DFT results

hydrogenated amorphous silicon nitride (SiN:H) with 20% H (modelled as Si44N62H26), reaction Si-H + HBr → Si-Br + H2 of one molecule with one Si-H bond, at one 1.48 Å bond picked for a low product, with the attacked Si bonded to 1 H and 3 N, and the leaving H to 1 Si by r2SCAN+rVV10 (remark: the glass is a bond-switching model) -> zero-point vibrational energy correction for the pre-reactive complex with respect to the separated molecule and glass 0.05 eV, zero-point vibrational energy (ZPVE) correction to the saddle-point energy relative to the free molecule and the gas-free glass 0.00 eV, ZPE correction to the reaction energy (relative to the free gas and the empty glass, by-product removed to the gas phase) -0.10 eV
α-quartz silicon dioxide (P3221, #154), Si self-interstitial, ground-state configuration in each charge state by DD-r2SCAN (remark: a doubtful state; depends on the cell's size; not checked against measurements) -> pressure coefficient of the (+2/+1) transition level relative to the valence band maximum 112 meV/GPa, ∂(E_CBM − ε(+2/+1))/∂P 17 meV/GPa
Ta(110) with Si in a quarter of its top layer by r2SCAN+rVV10 (remark: the added element's arrangement is assumed) -> electron work function 4.4 eV
m-hafnium dioxide, C–Lu complex (C_O–Lu_Hf), charge state +3, 3-fold coordinated O site, C1 symmetry by r²SCAN (remark: the structure may be metastable in r2SCAN) -> average C–O bond length over 2 bonds to the defect C 1.320 angstrom, net μ_spin 0 μ_B
benzene adsorbed on Ir(111), with a quarter layer of O in fcc hollows (2×2), non-dissociative adsorption, θ = 0.98 nm⁻² by rev-vdW-DF2 (remark: a bond of the surface opens) -> d_min(C_ads-Ir_surf) 2.15 angstrom
Fe–Fe pair (neutral atoms, isolated), lowest electronic state found, interaction energy divided by the bare nuclear Coulomb repulsion by scalar-relativistic r2SCAN (remark: not checked against measurements) -> φ(r = 0.25 Å) 0.189, φ(r = 0.3 Å) 0.146, φ(r = 0.35 Å) 0.116, φ(r = 0.4 Å) 0.0937, φ(r = 0.45 Å) 0.0738, φ(r = 0.5 Å) 0.0569
Al2Sc (Fd-3m, #227), single Sc self-diffusion hop by the vacancy mechanism, jump vector (0.25, 0.25, 0.25) in fractional coordinates, jump length 3.27 Å by RPBE + a wind-force scattering model (remark: the same calculation in r2SCAN missed its lab check; its sign is often wrong in transition metals) -> wind effective charge–resistivity product K for current along the hop direction (negative if the atom is pushed with the electrons) -308 μΩ-cm
Cu2O(100) with a bridging OH density of 5.6 nm⁻², as a model of the native oxide on Cu, reaction O-H* + Ru(tmm)(CO)3 → O-Ru(CO)3(tmm·H)* (Ru(tmm)(CO)3 = tricarbonyl(trimethylenemethane)ruthenium) at a full inhibitor layer of ethanol (bound by EtOH + OH* → C2H5O* + H2O; 5.6 per nm²), less one molecule per cell,, surface cell area 1.43 nm², p = 10 Pa by transition-state theory on r2SCAN+rVV10 (remark: not checked against measurements; the product can fall back, so it assumes a further step that takes 1 s; with estimated vibrations) -> log₁₀ of the net reaction rate per surface site (s⁻¹) at 150 °C, side reactions ignored -21.8, log₁₀ of the net reaction rate per surface site (s⁻¹) at 250 °C, side reactions ignored -20.3, log₁₀ of the net reaction rate per surface site (s⁻¹) at 350 °C, side reactions ignored -19.3
Pd on free-standing pristine graphene under +6% biaxial strain (tensile) by RPBE on r2SCAN+rVV10 geometries (remark: not checked against measurements) -> penetration barrier through the sheet from the landing site 6.21 eV
isolated neutral Mg–Co atom pair, lowest electronic state found, relative to the separated-atom limit by scalar-relativistic PBE0 (remark: not checked against measurements) -> interatomic potential energy U(r) at r = 1.6 Å 4.660 eV, interatomic potential energy U(r) at r = 1.8 Å 1.900 eV, interatomic potential energy U(r) at r = 2 Å 0.458 eV, interatomic potential energy U(r) at r = 2.2 Å -0.235 eV
β-Si3N4(0001) termination carrying 6.0 NH2 + 6.0 NH per nm², N atom (in C4H14N3Ti; bonded to 2 C and Ti; accepting an H bond from N; one of 2 alike) of the adsorbed product of the step N-Ti(NMe2)3* + NH3 → N-Ti(NH2)(NMe2)2* + HNMe2 (earlier: Ti(NMe2)4 binds at N-H and loses NMe2 as HNMe2), adsorbed at a surface density of 0.67 × 10¹⁴ per cm² by PBEsol ΔSCF on r2SCAN+rVV10 geometries (remark: its lab check passed, but had no case like this; the product may have lower forms) -> N 1s XPS binding energy referred to the vacuum level of the surface before adsorption and calibrated to a single measured peak 402.18 eV, N 1s core-level shift with respect to the substrate line 1.63 eV
clean Rh(111), N atom (bonded to 2 C and Hf) of intact adsorbed Hf(NMe2)4, adsorbed at a surface density of 1.01 × 10¹⁴ per cm² by r2SCAN ΔSCF on r2SCAN+rVV10 geometries (remark: not checked against measurements; the hole is probably overscreened in this small cell; a charge-transfer final state, so the main line may lie higher) -> N 1s XPS chemical shift vs. N bonded to 2 C and Hf in tetrakis(dimethylamido)hafnium vapor with the work function of the adsorbate-free surface added 0.13 eV, final-state (screening) part of the N 1s shift (relative to N bonded to 2 C and Hf in gaseous Hf(NMe2)4, after adding the adsorbate-free surface's work function) -1.57 eV
parallel-plate capacitor of wurtzite-type Al0.67Sc0.33N(0001) with both Al(111) plates grounded, 8 cation planes thick, ordered alloy with zigzag chains of the rarer cation, fcc Al strained to fit the film, abrupt single-domain model, with 1/3 N removed for each outermost cation at its top interface, polarized away from the top interface, planes counted from the interface that the polarization points away from by r2SCAN+rVV10 (remark: not checked against measurements) -> layer-projected DOS at the Fermi energy, cation layer 7 0.0090 per eV per cation, layer-projected DOS at the Fermi energy, cation layer 8 0.064 per eV per cation
amorphous InGaZnO4 (cooled at 3 K/ps), Zn atom (bonded to 3 O and 1 H; to 4 O without the defect; 1.93 Å from the defect) at an O vacancy holding one H (charge +1; as H on metal; the missing O was bonded to 1 Ga and 3 Zn; nearest metals Ga at 1.8 Å, Zn at 1.9 Å, Zn at 2.9 Å, Zn at 3.1 Å and Ga at 3.3 Å) by r²SCAN (remark: such values missed their lab check; a learned potential made the glass; includes a lasting rearrangement of the glass) -> ⁶⁷Zn NMR quadrupolar coupling parameter C_Q 30.0 MHz, ηQ 0.46
Si adatom on Ru(0001) already carrying 11.8 O atoms/nm², 1.02 nm² of surface per periodic cell by rev-vdW-DF2 (remark: this method missed its lab check on clean surfaces) -> E_f (vs. SiH4(g), H2(g)) -0.11 eV, adsorption energy penalty vs. the clean surface (positive = weaker binding) 1.14 eV
bare C54-TiSi2(001), MoCl5 adsorbed on a full inhibitor layer of butylphosphonic acid (bound by BuPO3H2 → PC4H10O3* + H*; 3.8 per nm²), less one molecule per cell,, 1.57 nm² cell by transition-state theory on r2SCAN+rVV10 (remark: not checked against measurements; the adsorbed precursor is ionized, so this holds only at about one per cell; the slab has a lower form; with estimated vibrations) -> activation energy for molecular desorption from the Arrhenius equation at 400 °C 2.13 eV, log10 of the pre-exponential factor for molecular desorption in s⁻¹ at 400 °C 16.8, log10 of the molecular desorption rate constant in s⁻¹ at 250 °C -3.8, log10 of the molecular desorption rate constant in s⁻¹ at 400 °C 0.9, log10 of the molecular desorption rate constant in s⁻¹ at 550 °C 3.8
dissociative attachment process e + SiFClBrI → F + SiClBrI⁻ in the gas phase by r2SCAN-D4//ωB97X-D3(BJ) (remark: not checked against measurements) -> thermodynamic threshold (T = 0 K) 3.30 eV
diffusion of the interstitial H along the Σ9 (221)[1-10] symmetric tilt grain boundary in diamond-cubic Si, in the +1 charge state by PBEsol (remark: not checked against measurements; no finite-size charge correction) -> migration barrier Em, [1-10] direction 0.54 eV, migration barrier Em, [11-4] direction 0.65 eV, excess migration barrier over bulk for the easiest direction 0.22 eV
amorphous InGaZnO_x (In/Ga/Zn molar ratio 3/1/1), In atom (bonded to 6 O at 2.09 to 2.36 Å), pristine structure from quench run 4 by r2SCAN with semicore states (remark: such values missed their lab check, which had only other elements; a learned potential made the glass) -> ¹¹⁵In NMR quadrupolar coupling parameter C_Q -279 MHz
the fourth transition state in the aqueous cleavage of the Si-N bond of Si(NH2)3-N(SiH3)2 (a cluster model of silicon nitride) by water (helped by NH4⁺), 3 further explicit waters, etchant at 1 mol/L, associative path; at this point: 2 H transfers by ωB97M-V/SMD//B3LYP-D4 -> Wiberg bond order between the central Si and the leaving N 0.62, q_IAO(central Si) 1.70 e, q_IAO(leaving N) -1.32 e
reaction Rh(Cp)* → Rh(cyclo[CCHCHCHCH])* + H* on Al/Rh-terminated RhAl(110) by RPBE//rev-vdW-DF2 (remark: this method puts whole depositions too far uphill) -> ΔEr (each adsorbed species calculated separately) 1.01 eV
LaNiBN (P4/nmm, #129), structure optimized with r2SCAN by LAK + Boltzmann transport with a constant relaxation time (remark: the same calculation in r2SCAN missed its lab check on Hall coefficients for a constant mean free path) -> ordinary Hall coefficient R0 at 295 K in a weak field parallel to a (negative for electron-like carriers) -2.04 ×10⁻¹⁰ m³/C, ordinary Hall coefficient R0 in the low-field limit (T = 295 K, H ∥ c, negative for electrons) -0.626 ×10⁻¹⁰ m³/C, orientationally averaged weak-field ordinary Hall coefficient at 295 K -1.57 ×10⁻¹⁰ m³/C
(10-10)-oriented AlN functionalized with a single NH2 at every surface Al site and a single H at every surface N site, reaction NH2* + H2S → SH* + NH3 (surface group's replacement), calculated in a cell of 0.93 square nanometers by transition-state theory on RPBE//r2SCAN+rVV10 (remark: not checked against measurements) -> log10 reaction rate (s⁻¹ per free site, from the gas, 1 Torr, 100 °C) -18.3, log10 reaction rate (s⁻¹ per free site, from the gas, 1 Torr, 200 °C) -14.1, log10 reaction rate (s⁻¹ per free site, from the gas, 1 Torr, 300 °C) -11.4, log10 reaction rate (s⁻¹ per free site, from the gas, 1 Torr, 400 °C) -9.4
isolated neutral N–Os atom pair, lowest-lying state found, classical elastic scattering, repulsive part of the interaction, vs. relative kinetic energy by scalar-relativistic MP2 (remark: not checked against measurements) -> momentum-transfer cross section at 100 eV 2.59 Å², momentum-transfer cross section at 300 eV 1.66 Å², momentum-transfer cross section at 1000 eV 0.870 Å², momentum-transfer cross section at 3000 eV 0.417 Å²
SiH4 adsorbed on bare 4H-SiC(11-20), coverage 0.93 per nm², intact by RPA@PBEsol//r2SCAN+rVV10 (remark: not checked against measurements; at best metastable, as a reacted form is lower in r2SCAN+rVV10) -> adsorption energy E_ads (negative = exothermic) -0.44 eV
supported Ni_3 cluster on bare GaAs(110), lowest-energy structure found, surface reactions included by r2SCAN+rVV10 (remark: this method missed its lab check; an atom lies within the surface; it reacts with the surface, and a lower structure may well be missing) -> binding energy per atom relative to isolated adatoms (positive = bound) 0.23 eV, formation energy per metal atom (reference: bulk metal) 0.90 eV, cohesive energy per atom of the adsorbed cluster, including its bonding to the surface, vs. free atoms (positive = bound) 3.95 eV
isolated neutral He–V atom pair, spin treatment: unrestricted, state: lowest found by scalar-relativistic r2SCAN -> ⟨S²⟩(R = 0.25 Å) 0.75, ⟨S²⟩(R = 0.3 Å) 0.75, ⟨S²⟩(R = 0.35 Å) 0.76, ⟨S²⟩(R = 0.4 Å) 0.76, ⟨S²⟩(R = 0.45 Å) 0.76, ⟨S²⟩(R = 0.5 Å) 1.06
H3O⁺-mediated Si–C bond hydrolysis in Si(OH)F2–CH3 (low-k SiCOH cluster model) in aqueous solution, with 3 extra explicit water molecules and 1 M etchant, via an associative route by ωB97M-V/C-PCM//B3LYP-D4 (remark: this method missed its lab check; probably too high, as the hydronium must stay beside the bond) -> activation free energy at 25 °C (largest rise from the reactants or any earlier minimum) 197.3 kJ mol⁻¹, log10(k_Eyring/s⁻¹) per bond at 25 °C with 1 mol/L etchant -21.8
tungsten (Im-3m, #229), vacancy-mediated Ni diffusion, replacing tungsten, with a tungsten-site vacancy as its partner by r²SCAN (remark: not checked against measurements) -> activation energy for migration in three dimensions 1.76 eV, highest transition-state energy among the impurity hops, referenced to the ground-state impurity–vacancy complex 0.83 eV, Eb(solute–vacancy), with Eb > 0 for attraction 0.27 eV
ordered Hf0.5Zr0.5O2 (P21, #4), B dopant on a Hf site, alloy with ordered site occupancies by HSE06 (remark: a charge may not be stable; the carriers may be the host's own; the host's gap may be too narrow; not checked against measurements) -> trap level Et − Ev (+3/+2) 0.83 eV, trap depth Ec − Et (+3/+2) 4.91 eV
amorphous InGaZnO_x (In/Ga/Zn molar ratio 2/1/1), In atom (bonded to 6 O; 3.92 Å from the defect) at interstitial H (charge -1; as a hydroxyl; nearest metals Ga at 2.4 Å, In at 2.5 Å, In at 2.6 Å, Zn at 2.7 Å and In at 3.0 Å) by r²SCAN (remark: such values missed their lab check, which had only other elements; a learned potential made the glass; it may ionize in a larger cell; metals trap two of the electrons, and in HSE06 such forms are almost never as stable as charge +1) -> ¹¹⁵In NMR quadrupolar coupling parameter C_Q -226 MHz, ηQ 0.75
cadmium metal (P63/mmc, #194), glide on (11-22) with slip vector 1/3[-1-123] by LDA on r2SCAN geometries (remark: not checked against measurements) -> unstable stacking fault energy γ_usf with relaxation only normal to the slip plane 510 mJ/m²